Calculated properties

| crystal | symmetry | case | functional | remark | result |
|---|---|---|---|---|---|
| Ba3MnO4(PO4) | R3m, no. 160 | - | HSE06 | - | theoretical Eg^dir 3.82 eV; calculated density 5.25 g/cm³; decomposition energy ΔEd (compound minus competing phases) 5 meV/atom |
| (001) Ta2MoO6 surface | P4_2/mnm, no. 136 | - | r2SCAN | - | surface formation energy 1.58 J/m² |
| AlN | F-43m, no. 216 | temperature: 300, grain: 20 | Boltzmann equation in PET-MAD, on a structure that the potential relaxed and DFT didn't | - | direction-averaged κL for 20 nm grains at 300 K from the phonon BTE with an MLIP 39.79 W/m·K |
| (10-11) Ni3GeO8 surface | R-3m, no. 166 | no spin | r2SCAN | may be polar | surface formation energy 2.06 J/m² |
| Li5MgHf18N24 | P-3m1 | wavelength: 633, thickness: 10 | PBEsol | - | a* -11; b* value -20; chroma C* 23; flat-surface solar absorptance 47 %; visible light transmission (VLT) at 10 nm film thickness 85 %; width of the photon-energy interval showing hyperbolic behaviour 0.00 eV |
| Ta2VWRe4 | R-3m, no. 166 | - | r2SCAN | - | calculated density 18.09 g/cm³; decomposition energy ΔEd (compound minus competing phases) 46 meV/atom; cohesive energy of the solid 7.57 eV atom⁻¹; electronic DOS g(EF) 0.49 per eV per atom |
| GaAlTe2 | R3m, no. 160 | - | r2SCAN+rVV10 | - | G 16 GPa; elastic modulus (E) 41 GPa |
| MgHf3N4 | P6_3/mmc, no. 194 | - | r2SCAN | - | magnetic moment per atom 0.00 μ_B/atom |
| Li2Cd3GeTe3SeS2 | P1 | (001) surface | r2SCAN+rVV10 | - | surface formation energy 0.41 J/m² |
| TiBeSi | P63/mmc | - | r2SCAN | - | electrical resistivity at 300 K 13.2 uOhm cm |
| Bi2Hg4TaO3F7 | Pc, no. 7 | wavelength: 633, thickness: 10 | r2SCAN+rVV10 | - | a* -7; b* value 28; chroma C* 29; flat-surface solar absorptance 58 %; visible light transmission (VLT) at 10 nm film thickness 71 %; width of the photon-energy interval showing hyperbolic behaviour 2.24 eV |
| ScZr2B4C | P6_3/mmc, no. 194 | - | r2SCAN | - | bulk elastic modulus 217 GPa |
| InAl4BiSb4 | P3m1 | - | r2SCANh | - | ΔHf -0.24 eV atom⁻¹ |
| K3Bi2ScS6 | P-3m1, no. 164 | - | HSE06 | - | highest Γ-point phonon frequency without LO–TO splitting (HSE06) 333 cm⁻¹; HSE06 integrated intensity of the strongest infrared band 2575 km/mol per formula unit; HSE06 total integrated infrared absorption intensity per unit volume 20.99 km/mol per Å³; HSE06-calculated ratio of the strongest infrared line's strength to the summed strength of all lines 40 %; position of the strongest IR peak (HSE06) 132 cm⁻¹ |
| (310) VO2F surface | Cc, no. 9 | - | r2SCAN | may be polar | surface formation energy 0.45 J/m² |
| NbRhGe | Pnma | (210) surface | r2SCAN+rVV10 | - | work function 4.67 eV |
| Li2ThS3 | C2/m, no. 12 | - | HSE06 | - | theoretical band gap Eg 3.37 eV |
| Ag4Zn | P213 | - | r2SCAN | - | magnetic moment per atom 0.00 μ_B/atom |
| YMn2H | C2/m, no. 12 | - | r2SCAN | - | bulk elastic modulus 56 GPa |
| SrCu2S2 | P-3m1 | (01-13) surface | r2SCAN | - | surface formation energy 0.45 J/m² |
| HfTi4N5 | I4/m, no. 87 | spin-orbit: if heavy | Eliashberg theory (on r2SCAN's linear response, with PBEsol's spin-orbit correction) | - | ξ_clean (r²SCAN, incl. spin-orbit coupling correction, if any) 35 nm; relative width of the superconducting gap distribution on the Fermi surface in r2SCAN, with any spin-orbit coupling correction 39 %; r2SCAN λ⟨ω²⟩ with spin-orbit correction where applied 1233 meV² |
| Bi3Co2NbO9 | P21/c | - | harmonic phonons (r2SCAN+U, with PBEsol+U's Born charges) | - | r2SCAN+U frequency of the lowest zone-center optical mode (imaginary reported as negative) -45 cm⁻¹; ω_max(Γ) (r2SCAN+U, no LO-TO splitting) 729 cm⁻¹; lowest phonon frequency at cell-doubling wave vectors (r2SCAN+U, negative if imaginary) -28 cm⁻¹; imaginary soft-mode frequency from r2SCAN with a Hubbard U correction (most negative value, 0 if none) -45 cm⁻¹; maximum phonon frequency (r2SCAN+U) 729 cm⁻¹ |
| Ti3Ni20B6 | Fm-3m | - | r2SCAN | - | magnetic moment per atom 0.00 μ_B/atom |
| TlCu3In6SiTe13 | P1 | (01-1) surface | r2SCAN+rVV10 | may be polar | surface formation energy 0.43 J/m² |